Computed values

According to DFT-r2SCAN, Ti3Ir2O10 (Cmmm) has a heat of formation of -2.33 eV atom⁻¹.
According to DFT-r2SCAN, La3AlSe6 (Cmc21) has a heat of formation of -2.03 eV atom⁻¹.
At the r2SCAN+rVV10 level, KPtSe2 (I4/mmm) shows a heat of formation of -0.27 eV atom⁻¹.
According to DFT-r2SCAN, W6Al2C5 (P6_3/mmc) has a heat of formation of -0.12 eV atom⁻¹.
According to DFT-r2SCAN, Ag2CuPO4 (P1) (spin polarisation off) has a heat of formation of -1.25 eV atom⁻¹.
At the DFT-r2SCAN level, Y3NbO7 (C222_1) shows a heat of formation of -3.65 eV atom⁻¹.
According to r2SCAN+rVV10, LiZn3InS5 (C2) has a heat of formation of -1.01 eV atom⁻¹.
According to r2SCAN+U, Mg3Ge3V2O12 (I2_12_12_1) has a heat of formation of -2.44 eV atom⁻¹.
At the DFT-r2SCAN level, HfInB (P-3m1) shows a heat of formation of -0.59 eV atom⁻¹.
At the r2SCAN+rVV10 level, Tm2O2(CN2) (P-3m1) shows a heat of formation of -2.51 eV atom⁻¹.
According to rev-vdW-DF2, Ge2TeI2 (R-3m) has a heat of formation of -0.23 eV atom⁻¹.
At the r2SCANh level, Zn15SnP8N24 (P1) shows a heat of formation of -0.49 eV atom⁻¹.
At the DFT-r2SCAN level, Li3CuGaAl3Ge8N16 (P1) shows a heat of formation of -0.62 eV atom⁻¹.
According to r2SCAN+rVV10, Cs3NdO3 (C2/m) has a heat of formation of -2.05 eV atom⁻¹.
According to DFT-r2SCAN, CrAl3C3 (P63/mmc) has a heat of formation of -0.12 eV atom⁻¹.
According to DFT-r2SCAN, HfNi3Cu2 (R3m) has a heat of formation of -0.29 eV atom⁻¹.